An O atom (bonded to 2 Ga and 2 Zn; 3.37 Å from the defect) at interstitial H (charge -1; as a hydroxyl; nearest metals Zn at 2.4 Å, Zn at 2.4 Å, Ga at 2.7 Å, In at 3.0 Å and Zn at 3.4 Å) in InGaZnO4 in a low-density amorphous state at 5.24 g/cm³ was studied in r2SCAN meta-GGA (remark: such values missed their lab check; a learned potential made the glass; metals trap two of the electrons, and in HSE06 such forms are almost never as stable as charge +1; includes a lasting rearrangement of the glass), where its quadrupole coupling C_Q of ¹⁷O equals -2.96 MHz and its field-gradient asymmetry η equals 0.11.
Within RPA@PBEsol//r2SCAN+rVV10, SiMe3(NMe2) adsorbed on chlorinated monoclinic HfO2(-111), with 2.3 terminal Cl and 6.9 bridging Cl per nm² (coverage 0.76 × 10¹⁴ cm⁻², molecular state) (remark: not checked against measurements) is found to have an adsorption energy (negative if bound) of -0.37 eV.